DFT results

CuAu-ordered CuInS2, Fe_{In} center, 1 in 8
functional: CAM-B3LYP
theoretical widest gap near the Fermi level: 3.949 eV
theoretical gap between filled and empty levels: 3.949 eV
net spin moment of the cell: 5 μB
largest spin moment on one atom: 3.912 μB
lab value: undoped CuInS2 (chalcopyrite, I-42d): band gap = 1.5 eV